Computed values

Compound; Space group; Case; Method; Remark; Result
pair of neutral Fe and Nb atoms in vacuum; -; best candidate found for the electronic ground state; scalar-relativistic r2SCAN; -; "HOMO eigenvalue at an interatomic distance of 0.25 Å -4.50 eV; HOMO eigenvalue at an interatomic distance of 0.3 Å -5.18 eV; HOMO eigenvalue at an interatomic distance of 0.35 Å -6.06 eV; HOMO eigenvalue at an interatomic distance of 0.4 Å -6.05 eV; HOMO eigenvalue at an interatomic distance of 0.45 Å -4.80 eV; HOMO eigenvalue at an interatomic distance of 0.5 Å -3.08 eV"
amorphous In-Ga-Zn oxide (In:Ga:Zn = 1:4:1); -; "O atom (neighbours Ga at 1.82 Å (which has 4 O), Ga at 1.85 Å (3 O), Zn at 1.89 Å (4 O); 2.93 Å from the defect) at an O vacancy (charge +1; the missing O was bonded to 1 In and 2 Ga; nearest metals Ga at 1.7 Å, Ga at 2.2 Å, In at 2.5 Å, Ga at 3.1 Å and Ga at 3.4 Å)"; HSE06 on r2SCAN geometries; "not checked against measurements; a learned potential made the glass; this form is never the stable one in HSE06"; "isotropic hyperfine interaction constant of the ¹⁷O nucleus -48.5 MHz; ¹⁷O HFC tensor principal value of least magnitude -35.8 MHz; oxygen-17 principal hyperfine parameter A of intermediate magnitude -36.5 MHz; largest-magnitude principal component of the oxygen-17 hyperfine interaction -73.1 MHz"
solid In(iPr-guan)3; -; crystalline molecular solid, P-1 symmetry, primitive-cell Z = 2; rev-vdW-DF2; "this method missed its lab check on differences between like compounds; melting and decomposition are ignored; this method overstates metal-organics' vapor pressures, on average over tenfold; this functional's sublimation energies depend on the pseudopotentials"; "log10(p_vap/Pa) at 25 °C -7.6; log10(p_vap/Pa) at 150 °C 0.0; log10(p_vap/Pa) at 200 °C 1.9; log10(p_vap/Pa) at 250 °C 3.4; equilibrium sublimation temperature at p = 1 Torr 480 K"
an isolated pair of neutral Y atoms; -; lowest electronic state found, relative to the separate atoms; scalar-relativistic MP2; not checked against measurements; "E_int at R = 1.6 Å 17.73 eV; E_int at R = 1.8 Å 7.149 eV; E_int at R = 2 Å 2.108 eV; E_int at R = 2.2 Å 0.056 eV; E_int at R = 2.4 Å -0.633 eV; E_int at R = 2.6 Å -0.870 eV"
otherwise clean 2×1-reconstructed Si(001) with the first atom's dimer partner replaced by one P atom; -; reaction H* + H* → H2(g) (recombinative desorption) at neighbouring atoms of two dimers in one row (Si-H and Si-H), slab model with a 2.36 nm² lateral cell; r2SCAN+rVV10; a bare dimer is flat rather than buckled in some state; "R(H-H) in the transition-state geometry, new bond 0.80 Å; R(Si-H) in the transition-state geometry, shorter of the two bonds broken 2.25 Å; TS bond length of the longer of the two Si–H bonds that are cleaved 2.28 Å; lower bound on the imaginary frequency of the transition state 172 1/cm"
amorphous HfO2 slab with an areal density of 6.7 OH per nm²; -; etch step *Hf + *OH + HCl(g) + H2O(g) → *Hf-Cl + H2O(g) + H2O(g) (HCl turning OH into H2O, with H2O as the proton's relay), periodic surface cell, 1.19 nm² in area; RPBE//r2SCAN+rVV10; "not checked against measurements; no saddle was found; one patch of a glass that a learned potential made; the barrier from the intact adsorbed state is unknown"; overall energy barrier, desorption included (largest energy rise from any state to any later state) 0.22 eV
a-InGaZnO4; -; "O atom (bonded to 3 In and 1 Zn; 3.92 Å from the defect) at interstitial H (charge -1; as H on metal; nearest metals In at 1.9 Å, In at 2.0 Å, Zn at 3.3 Å, Zn at 3.3 Å and Ga at 3.3 Å)"; LAK on r2SCAN geometries; "such values missed their lab check; a learned potential made the glass; usually not the lowest form at this charge"; NQCC C_Q for ¹⁷O 3.33 MHz
gas-phase dissociative ionization e⁻ + GeMeBr → GeMe + Br⁺ + 2 e⁻; -; -; r2SCAN-D4//ωB97X-D3(BJ); not checked against measurements; thermochemical threshold at 0 K 15.46 eV
In-substituted polar orthorhombic ZrO2 with In on 6.25% of cation sites and 1.56% of the O sites vacant to compensate it; -; film orientation (001), -2% biaxial strain, Zr30In2O63 simulation cell, one quasi-random structure; PBEsol; not checked against measurements; theoretical energy gap (counting any defect levels) 3.41 eV
fluorinated m-ZrO2(-111) with 18.0 F/nm²; -; reaction Zr* + F* + Zn(C2H5)2(g) → Zr(C2H5)* + ZnF(C2H5)(g) at a top Zr atom (originally bonded to already come out onto the surface, 6.4 Å from its site, and has 6 F), restructured surface, 1.33 nm² supercell; RPBE//r2SCAN+rVV10; "not checked against measurements; includes a rearrangement of the surface; the surface has many rebuilt forms, and lower ones may exist; the surface is metastable, as it has a lower form"; energy change on ligand uptake 3.19 eV
attack of HF2⁻ on Si(OH)3-CH2SiH3 (a cluster representing SiC or SiCO) with Si–C cleavage in water; -; 1 further explicit water, etchant at 1 mol/L, associative path; DLPNO-CCSD(T)/CBS//B3LYP-D4 plus ωB97M-V/SMD solvation; "this method missed its lab check; B3LYP-D4 and ωB97M-V disagree, so the saddle may be misplaced; with so few waters the separated reactants lie too high, so the etchant seems too reactive"; "Gibbs free energy barrier at 25 °C (largest rise from the reactants or any preceding minimum) 137.6 kJ mol⁻¹; decadic logarithm of the Eyring–Polanyi rate per bond in s⁻¹ at 25 °C with etchant at 1 mol dm⁻³ -11.3"
an O vacancy near the interface of HfO2/SiO2 on Si(110); -; 0.3 Å into the amorphous SiO2 from interface 1, the upper (110) face of Si against SiO2, total charge 0, reaction: Si-Si + H2 → Si-H + H-Si; HSE06; "one path at one site in one model; not checked against measurements"; "forward reaction barrier 1.12 eV; reverse barrier 2.36 eV; reaction energy ΔE_r (E_FS − E_IS) -1.24 eV"
amorphous In-Ga-Zn oxide (In:Ga:Zn = 3:1:1); -; O atom (neighbours In at 2.07 Å (which has 5 O), In at 2.11 Å (5 O), In at 2.12 Å (5 O)), defect-free, quenched sample 2, 1 eV broadening, energy scale calibrated to ZnO's measured peak; r2SCAN with half a core hole; "such values missed their lab check; a learned potential made the glass"; "onset energy of the oxygen K-edge NEXAFS spectrum at the 0.25 Mb level 531.07 eV; absorption-weighted mean photon energy ⟨E⟩ at the O K edge from 528 to 548 eV 538.45 eV; E_peak (O K-edge XAS, peak 1 of 3) 533.2 eV; O K-edge absorption peak energy (2nd of 3 peaks) 536.2 eV; energy of the 3rd of 3 absorption maxima at the oxygen K edge 540.5 eV"
V_O with 2 added H near the a-Al2O3/a-InGaZn4O7 interface; -; depth in a-Al2O3 = 5.2 Å, relative to interface 1; HSE06; "one site in one model; one charge is only metastable; includes a wider rearrangement of the stack; this method missed its lab check"; "(+2/+1) charge transition level above the a-InGaZn4O7 VBM 6.37 eV; (+2/0) charge transition level above the a-InGaZn4O7 VBM 3.42 eV"
P21/c monoclinic phase of HfO2 with Yb dopants at 12.5% of cation sites and charge-neutralizing O vacancies at 3.12% of sites; -; σ = 0, single SQS configuration, Hf28Yb4O62; HSE06; not checked against measurements; average high-frequency dielectric constant ε_∞ 4.14
SiC; F-43m, #216; three-layer twin on (111), for the pair of bounding faces; HSE06 on r2SCAN geometries; not checked against measurements; fault energy per unit area -12.4 mJ/m²
ZnF2 adsorbed on Rh(111); -; -; rev-vdW-DF2; "this method missed its lab check; some starts fell apart, so it may be short-lived"; "ΔE_ads (negative for stable adsorption) -1.30 eV; formation energy relative to Zn(s), HF(g) and H2(g) -0.88 eV"
clean Ru(0001) surface; -; "O atom (bonded to Ru, and to 2 Ru of the surface; one of 2 alike) of intact adsorbed RuO4, coverage = 0.99/nm2"; RPBE ΔSCF on r2SCAN+rVV10 geometries; "not checked against measurements; partly dissociated, with a bond stretched by over 18%; at best metastable, as a reacted form is lower"; O 1s BE shift (after adding the work function of the surface without adsorbates, reference: O attached to Ru in RuO4 vapor) -4.55 eV
the Σ77 (645)[11-2] symmetric tilt grain boundary in CsCl-type RhAl; -; -; PBEsol; not checked against measurements; grain-boundary energy, γ_GB 1.692 J m⁻²
gas-phase dissociation PMe2(NHMe)⁺ → PMe(NHMe) + CH3⁺; -; -; ωB97M-V//ωB97X-D3(BJ); not checked against measurements; D(0 K) 5.36 eV
the gas-phase ion-pair formation e⁻ + HfH2F2 → HfHF2⁺ + H⁻ + e⁻; -; -; ωB97M-V//ωB97X-D3(BJ); not checked against measurements; thermochemical threshold at 0 K 10.36 eV
S replacing Si at the (131) twin boundary of C54-type TiSi2; -; 1.37 solutes/nm², a < b < c setting; r2SCAN; -; "shortest S-Ti contact 2.46 Å; shortest S-Si contact 2.68 Å; net atomic charge of the S solute from Bader analysis -1.25 e; additional expansion perpendicular to the boundary plane vs. the clean boundary 0.04 Å"
bixbyite In2O3; -; point defect Al_i, ground-state configuration along the migration path; PBEsol; not checked against measurements; "min eig(P_ij), elastic dipole tensor, q = +3, E_F − E_VBM = 0 (positive for expansion) 19.0 eV; intermediate principal value of the elastic dipole tensor (positive = expansive) for charge state +3, Fermi level at the VBM 20.9 eV; maximum eigenvalue of the elastic dipole tensor P_ij for q = +3 and E_F = E_VBM (positive = expansive) 24.1 eV"
Si(111), each top Si atom capped by one H, after adsorption of 5.2 H nm⁻²; -; periodic surface cell, 1.15 nm² in area; rev-vdW-DF2//r2SCAN+rVV10; "a rebuilt layer, which a real surface needn't reach; r2SCAN+rVV10 missed its lab check on level shifts"; surface-modification-induced change in vacuum level relative to the electrostatic potential at the slab center 0.07 eV
methyl-terminated amorphous SiO2 with residual OH (2.8 Si-CH3 and 1.4 OH per nm²), a model of SiOCH; -; "reaction Ru(tmm)(CO)3 → Ru(tmm)(CO)2* + CO (Ru(tmm)(CO)3 = tricarbonyl(trimethylenemethane)ruthenium) at a full inhibitor layer of 1,3-dimethylimidazol-2-ylidene (bound by IMe + H* → C5H9N2*; 0.7 per nm²), 1.45 nm² supercell, gas pressure 10 Pa"; transition-state theory on ωB97M-V//r2SCAN+rVV10; "not checked against measurements; an unconfirmed saddle; one patch of a glass that a learned potential made; the slab may have a lower form; with estimated vibrations"; "log10 of the net rate per site in s⁻¹ at 150 °C, ignoring competing reactions -14.1; log10 of the net rate per site in s⁻¹ at 250 °C, ignoring competing reactions -11.5; log10 of the net rate per site in s⁻¹ at 350 °C, ignoring competing reactions -9.7"
the gas-phase dissociative ionization e⁻ + GeH2Br → GeH2 + Br⁺ + 2 e⁻; -; -; PBE0-D3(BJ)//ωB97X-D3(BJ); not checked against measurements; thermochemical threshold at 0 K 14.35 eV
amorphous indium gallium zinc oxide with an atomic ratio of In:Ga:Zn = 5:1:3; -; "O atom (bonded to 3 In; 3.02 Å from the defect) at interstitial H (charge -1; as H on metal; nearest metals Zn at 1.7 Å, In at 1.7 Å, Zn at 2.5 Å, In at 3.1 Å and In at 3.3 Å)"; LAK on r2SCAN geometries; "such values missed their lab check; a learned potential made the glass; usually not the lowest form at this charge"; NQCC C_Q for ¹⁷O 3.87 MHz
the reaction Mo((CH3)3CN)2(N(CH3)2)2* → Mo((CH3)3CN)(N(CH3)2)2* + (CH3)3CN* on Mo(110); -; -; rev-vdW-DF2; -; "transition-state Mo–N bond length for the bond being broken 3.68 Å; magnitude of the imaginary vibrational wavenumber at the saddle point, slab kept rigid 97 1/cm; total net Bader charge of the adsorbed species in the TS geometry -1.66 e; ZPE correction to the forward barrier -0.02 eV"
BaSi2; P6/mmm, #191; after r2SCAN structural relaxation; LAK; the lattice has imaginary phonons at 295 K in one or more functionals; "resistivity–mean free path product for transport along a, constant-λ approximation 9.83 ×10⁻¹⁶ Ω m²; ρλ along the c axis at constant λ 37.6 ×10⁻¹⁶ Ω m²; ρ·λ (constant-MFP model, with ρ taken as 3/Tr σ) 13.0 ×10⁻¹⁶ Ω m²"
amorphous InZnO_x (In/Zn = 1/5); -; "Zn atom (bonded to 4 O; 3.28 Å from the defect) at an O vacancy holding two H (charge 0; as two H on metals; the missing O was bonded to 1 In and 3 Zn; nearest metals Zn at 2.0 Å, Zn at 2.1 Å, In at 2.4 Å, Zn at 2.6 Å and Zn at 2.6 Å)"; r2SCAN; "such values missed their lab check; a learned potential made the glass"; "⁶⁷Zn quadrupolar coupling constant C_Q -15.5 MHz; asymmetry η_Q of the quadrupole coupling tensor 0.76"
Pd_3 cluster on TiN(111) with NH at 100% of the next-layer N sites; -; most stable configuration found, no reaction with the surface; RPBE; "the same calculation in r2SCAN+rVV10 missed its lab check; a lower flat form between the capping groups may have been missed; an idealized termination"; "island binding energy per atom with respect to well-separated adatoms (> 0 if bound) 0.81 eV; detachment energy of one atom to an isolated adatom 1.71 eV; cohesive energy per atom of the adsorbed cluster, including its bonding to the surface, vs. free atoms (positive = bound) 1.33 eV"
bare C54-TiSi2(001) versus amorphous HfO2 with 6.7 OH per nm²; -; "initial uptake of MoO2Cl2 after the inhibitor 3-hexyne (100 Pa; a full layer wherever it stays), precursor at 10 Pa"; transition-state theory on rev-vdW-DF2//r2SCAN+rVV10 (no better than guessing on published processes); "this method missed its lab check on sticking probabilities; first steps on ideal surfaces, not a film's selectivity; one patch of a glass that a learned potential made; the slab has a lower form; this approach missed its lab check on selectivity; uptake on TiSi2(001) may be too high"; "log10(rate on TiSi2(001) / rate on HfO2) at 250 °C 0.0; log10(rate on TiSi2(001) / rate on HfO2) at 400 °C 0.1"